Simulation summary

* cubic perovskite KCoF₃: PW91 (remark: not the ground state) calculated energy band gap 0.00 eV
* K2CoNiO4 [P-3m1]: rSCAN calculated energy band gap 0.00 eV
* Sn2SbNbO6 [Amm2], on the lattice of Pb2SbNbO6: PBE0 calculated energy band gap 3.22 eV
* rutile HfO2 [P42/mnm]: rSCAN calculated energy band gap 4.52 eV; vs expt.: HfO2 (phase not stated): band gap = 5.6 eV (approximate, gate dielectric)
* Ge4SSe2Te [Pm], -2% biaxial strain in the (001) plane: GW (G0W0 from PBE) calculated energy band gap 0.41 eV
* Cd₂SSe [P-4m2]: HSE06 hybrid DFT calculated energy band gap 1.83 eV
* WC (tungsten carbide) [P6₃mc]: AM05 calculated energy band gap 0.00 eV; vs expt.: WC (P-6m2): band gap = 0 eV (a metal, no gap)
* zinc-blende AlAs [F-43m], -0.75% uniaxial strain along [111]: GW (G0W0 from PBE) calculated energy band gap 1.96 eV; vs expt.: unstrained AlAs (F-43m): band gap = 2.16 eV (298 K)
* tetragonal BaTiO₃ [P4mm], (100) biaxial strain, ε∥ = +2.4%, ε⊥ = 0: HSEsol calculated energy band gap 3.20 eV; vs expt.: unstrained BaTiO3 (P4mm): band gap = 3.05 eV (ceramic, 298 K)
* GeC [P3m1], under biaxial strain of -1.5% in the (0001) plane: PBEsol0 calculated energy band gap 3.53 eV
* Ba3GaPO7 [P63mc]: PBE0@PBE calculated energy band gap 5.65 eV
* Hf₂Zr₂NbN₅ (hafnium zirconium niobium nitride) [I4/mmm], at 10 GPa: DFT-LDA calculated energy band gap 0.00 eV
* zinc-blende ZnTe: PBE0@PBE calculated energy band gap 2.60 eV; vs expt.: band gap = 2.26 eV (bulk)
* SnO (tin oxide) [Cmc2₁]: HSE06@PBE calculated energy band gap 1.95 eV; vs expt.: SnO (P4/nmm): band gap = 0.7 eV (indirect, approximate)
* WMo3N4 [P3m1], P3m1 order with 12% unlike pairs: DFT-LDA calculated energy band gap 0.00 eV
* Hf₂TiVO₈ (hafnium titanium vanadium oxide) [Cm]: r²SCAN+rVV10 calculated energy band gap 0.97 eV